Simulation summary

We ran DFT-HSE06 on BaHfSe3 (P-1) and found that its calculated Eg (direct) is 0.900 eV.
When the (010) surface of In5AsSb4 (Cm) (6.8 Å film) is calculated with r2SCAN+D3(BJ)-ATM, the calculated Eg (direct) is 0.831 eV.
We ran rVV10 on a 2D form of Pb2GeBr6 (P-31m) (1-layer) and found that its calculated Eg (direct) is 2.554 eV.
We ran N12-SX on the (110) surface of Rb2TeSe2 (Cmc21) (6.3 Å thick film) and found that its calculated Eg (direct) is 2.423 eV.
We ran DFT-HSE06 on Rb2KCoH6 (Fm-3m) and found that its calculated Eg (direct) is 4.385 eV.
When the (010) surface of CdHgZnSe3 (Cm) (4.2 Å thick film) is calculated with optB86b-vdW, the calculated Eg (direct) is 1.638 eV.
When AuSnInSe3 (Cmcm) is calculated with GW (G0W0@PBE), the calculated Eg (direct) is 0.842 eV.
We ran HSE12s+SOC on the (001) surface of RbSbO2 (C2/c) (7.0 Å thick film) and found that its calculated Eg (direct) is 3.495 eV.
When the (11-20) surface of corundum-type Ga2O3 (10.0 Å thick film) is calculated with DFT-HSE06, the calculated Eg (direct) is 3.320 eV. Experiment gives bulk Ga2O3 (corundum, R-3c) a smallest direct gap of 5.32 eV.
When the (111) surface of Mg2RuH6 (Fm-3m) (3.8 Å thick film) is calculated with DFT-HSE06, the calculated Eg (direct) is 4.848 eV.
We ran DFT-r2SCAN on a 2D form of Mo3Re2S10 (Cm) (1-layer) and found that its calculated Eg (direct) is 0.437 eV.
When the (110) surface of double perovskite CaHe2ZrF6 (12.1 Å thick film) is calculated with HSE12, the calculated Eg (direct) is 8.635 eV.